r2SCAN+rVV10 run on 12-cation-layer free-standing (100) slab of α-PbO2-structured GeO2 (Pbcn), indices defined for lattice constants 4.3, 5.3, 4.8 Å, nothing adsorbed (remark: not checked against measurements) finished: mean bond length of O bound to 2 cations (at the surface) = 1.79 Å, mean Bader charge of O bound to 2 cations (at the surface) = -1.16 e, mean bond length of O bound to 3 cations (at the surface) = 1.89 Å, mean Bader charge of O bound to 3 cations (at the surface) = -1.29 e